According to r²SCAN, L12 MnPd3 has a density ρ of 10.46 g/cc, a decomposition energy ΔEd (compound minus competing phases) of -1 meV/atom, a cohesive energy of 4.24 eV atom⁻¹ and a total DOS at the Fermi energy of 0.79 per eV per atom.